First-principles data

baddeleyite-type HfO2, nearest-neighbor H_i–Y_Hf pair, charge +1, spin 1/2, about C1 symmetry, nucleus: O with 3 Hf at 2.06 to 2.16 Å, 2.64 Å from the atom with the most spin by HSE06 -> principal component of A(¹⁷O) with the smallest absolute value 0.01 MHz, principal component of A(¹⁷O) with the second-largest magnitude -0.13 MHz, ¹⁷O principal hyperfine coupling constant (largest in magnitude) -43.0 MHz, core-polarization contribution to the ¹⁷O isotropic hyperfine coupling constant 12.1 MHz